Simulation summary

Gd/F co-substituted polar orthorhombic ZrO₂, Gd at 6.25% of the cation sublattice and F at 3.12% of the anion sublattice, cell and ions relaxed to zero stress, single Zr₃₀Gd₂O₆₂F₂ SQS cell, single-domain state, 1 along the long axis, 3 along P measured from the fluorite phase | PBEsol (remark: not checked against measurements) | d33 piezoelectric coefficient -2.4 pm/V | d31 piezoelectric coefficient -2.4 pm/V | d32 piezoelectric coefficient -2.7 pm/V | d15 piezoelectric coefficient -3.0 pm/V | d24 piezoelectric coefficient 10.4 pm/V | substrate-clamped piezoelectric response d33,f along c -4.10 pm/V
a-Si₃N₄ with an areal density of 4.3 per nm² for NH₂ and 4.3 per nm² for NH, reaction [C2H3O2]* + Hf(MeCp)2Me2 → Me* + [C2H3O2]Hf(MeCp)2Me (Hf(MeCp)2Me2 = dimethylbis(methylcyclopentadienyl)hafnium) at a full inhibitor layer of acetic acid (bound by AcOH + NH2* → C2H3O2* + NH3; 4.3 per nm²), less one molecule per cell,, 1.16 nm² periodic slab, gas held at 10 Pa | transition-state theory on r2SCAN+rVV10 (remark: not checked against measurements; crowded by its periodic images; from a constrained structure, not a true saddle; its edge-sharing tetrahedra may be unusually reactive; one patch of a glass that a learned potential made; the slab has a lower form; with estimated vibrations) | Arrhenius activation energy for reaction from the adsorbed state (250 °C) 1.76 eV | log10 of the prefactor of the reaction from the adsorbed state in s⁻¹ at 250 °C 12.0 | log10(k/s⁻¹) from the adsorbed state at 250 °C -4.9
a Si vacancy near the interface of pseudomorphic Si0.75Ge0.25 on Si(001), 3.4 Å into the Si from interface 1, at a site bonded to 4 Si | HSE06 (remark: one site in one model; one charge is only metastable; a nearby site is lower; a lower state of another sort isn't counted; this method missed its lab check) | E(+1/0) − EV, with EV of Si₀.₇₅Ge₀.₂₅ -0.10 eV | (+1/0) charge transition level below the CBM of Si₀.₇₅Ge₀.₂₅ 1.02 eV | +1/0 CTL with respect to the VBM of Si 0.16 eV | CTL (+1/0) depth below the Si CBM 0.97 eV
H2O impurity (one molecule, intact or as two OH) in amorphous 10:1:1 In-Ga-Zn oxide, at a site beside a void where it rests at charge 0 as two hydroxyls, with O bonded to In at 2.26 Å, In at 2.32 Å, In at 2.33 Å, and O bonded to In at 2.15 Å, In at 2.18 Å, Fermi level at the conduction band minimum, against water vapour | DD-PBE0 (remark: a learned potential made the glass; not checked against measurements, and a related check on crystals missed; without dispersion; one site in one model) | E_form, charge state 0 -1.19 eV
Sc/F co-substituted polar orthorhombic ZrO₂, Sc at 6.25% of the cation sublattice and F at 3.12% of the anion sublattice, cell and ions relaxed to zero stress, single Zr₃₀Sc₂O₆₂F₂ SQS cell, single-domain state, 1 along the long axis, 3 along P measured from the fluorite phase | r2SCAN+rVV10 (remark: not checked against measurements) | piezoelectric modulus e33 -1.51 C/m2 | piezoelectric modulus e31 -1.61 C/m2 | piezoelectric modulus e32 -1.81 C/m2 | piezoelectric modulus e15 -0.27 C/m2 | piezoelectric modulus e24 0.66 C/m2
O vacancy near the interface of a-SiO₂ on ML MoS₂, 2.5 Å into the amorphous SiO2 from interface 1, total charge 0, reaction: Si-Si + HF → Si-F + H-Si | r2SCAN+rVV10 (remark: one path at one site in one model; not checked against measurements) | forward reaction barrier 0.95 eV | reverse reaction barrier 3.71 eV | energy of the final state relative to the initial state -2.75 eV
4H-SiC(0001), with one H on each top Si atom, after adsorbing 4.1 HCl per nm², 0.98 nm² supercell | HSE06//r2SCAN+rVV10 (remark: a rebuilt layer, which a real surface needn't reach; on the hexagonally stacked one of this polytype's two terraces; r2SCAN+rVV10 missed its lab check on level shifts) | valence band maximum of the slab's upper half relative to vacuum -7.26 eV | E_LUMO − E_vac for the upper half of the slab -3.66 eV
monolayer MoS2, after replacing 5.7 S per nm² by 2 O each, 1.40 nm² cell | r2SCAN+rVV10 (remark: a rebuilt layer, which a real surface needn't reach; from a provisional projection) | ICOHP(O-Mo), mean for added O bonded to 3 Mo -3.76 eV | avg. O-Mo bond order from ICOBI, added O on 3 Mo 0.57
hexagonal Zr₅CuSb₃ (space group P6₃/mcm), r2SCAN-relaxed structure | PBEsol + Boltzmann transport with a constant mean free path (remark: the same calculation in r2SCAN missed its lab check; so anisotropic that a polycrystal's value can lie far from the mean) | apparent carrier density 1/(e·abs(⟨RH⟩)) at 295 K 1.34 ×10²² cm⁻³ | Hall mobility at 295 K divided by the mean free path in nm 1.98 cm2/V·s
amorphous Ga-Zn oxide (Ga:Zn = 2:1), O atom (bonded to 2 Ga and 1 Zn; 3.22 Å from the defect) at an O vacancy holding two H (charge +2; as one H on metal and a hydroxyl; the missing O was bonded to 3 Ga; nearest metals Ga at 1.6 Å, Ga at 2.0 Å, Ga at 2.3 Å, Zn at 3.1 Å and Ga at 3.2 Å) | r2SCAN (remark: such values missed their lab check; a learned potential made the glass) | nuclear quadrupole coupling constant C_Q of ¹⁷O 5.50 MHz | ηQ 0.27
Al₂O₃ in the amorphous state, reaction Al-O + CH3OH → Al-OCH3 + H-O of one molecule with one Al-O bond, for one 1.91 Å Al–O linkage taken as typical, its attacked Al having 5 bonds to O and its outgoing O bridging 4 Al at 91°, 92° and 156° to the linkage | r2SCAN+rVV10 (remark: a learned potential made the glass; other bonds change too; the attacked bond doesn't fully break; includes a lasting rearrangement of the glass) | ZPE correction to the TS energy (relative to the gas-phase molecule and the empty glass) 0.05 eV | ZPE correction to the reaction energy (from the gas-phase molecule and pristine glass) 0.15 eV
HMe-amd adsorbed on Al/Ni-terminated NiAl(110), HMe-amd: N,N'-dimethylacetamidine | detailed balance with unit sticking on optB88-vdW//rev-vdW-DF2 (remark: the same calculation in rev-vdW-DF2 missed its lab check on binding energies) | common logarithm of the desorption rate coefficient k_des in s⁻¹ at 200 °C 6.1 | common logarithm of the desorption rate coefficient k_des in s⁻¹ at 300 °C 8.5 | common logarithm of the desorption rate coefficient k_des in s⁻¹ at 400 °C 10.2
elementary step MoOCl₄* → MoOCl₃* + Cl* on H-covered Mo(321) with 10.8 preadsorbed H atoms per nm², supercell area of 1.11 nm² | harmonic transition-state theory on rev-vdW-DF2 (remark: this method missed its lab check on clean surfaces' barriers; may be too fast, as any rise to the separated fragments isn't counted) | log10(sr) at 300 °C, with sr the reactive sticking coefficient without blocking by the layer 0.0
alpha-quartz SiO₂, pair made of Sn on the Si site and interstitial H (Sn_Si–Hᵢ), charge +1, C1 symmetry, local vibrational mode: the highest of 2, mainly a stretch of O-H | r2SCAN (remark: rough, as the stretch pulls hard on its neighbours) | harmonic vibrational frequency 3316 1/cm | harmonic vibrational frequency of the deuterated defect (H → D) 2417 1/cm | ω_harm (¹⁶O→¹⁸O, one O at 0.99 Å from defect H) 3305 1/cm
bare TiN(100), reaction Ru(EtCp)(dmpd) → Ru(dmpd)* + EtCp* (Ru(EtCp)(dmpd) = (2,4-dimethylpentadienyl)(ethylcyclopentadienyl)ruthenium) at a full inhibitor layer of ethanol (bound by EtOH → C2H5O* + ½ H2; 6.7 per nm²), less one molecule per cell,, 1.78 nm² cell, gas at 10 Pa | transition-state theory on rev-vdW-DF2//r2SCAN+rVV10 (remark: not checked against measurements; a surface atom is drawn up, over an unknown barrier; from a constrained structure, not a true saddle; its electronic state is in doubt; with estimated vibrations) | Arrhenius activation energy for reaction from the adsorbed state (250 °C) 4.54 eV | log10(k/s⁻¹) from the adsorbed state at 250 °C -29.9 | log10 of the reactive sticking probability at 250 °C -44.0
gas-phase oxidative addition of HCl to MoI₄ to form MoHClI₄ | r2SCAN-D4//ωB97X-D3(BJ) (remark: the same calculation in ωB97M-V missed its lab check on transition metals' reaction enthalpies) | enthalpy change of the reaction at 298 K 79.3 kJ/mol